Calculated properties

Sr2Pd3AgGa4 in P-4m2, no. 115
functional: r2SCAN meta-GGA
shear modulus: 19.4 GPa
Young's modulus: 53.9 GPa
Poisson ratio: 0.39
density: 7.18 g/cm³
hydrostatic bulk modulus: 81.5 GPa
universal anisotropy index: 1.9

fcc Nd
functional: r2SCAN meta-GGA
states at the Fermi level per eV per atom of its element (Nd 5d): 1.21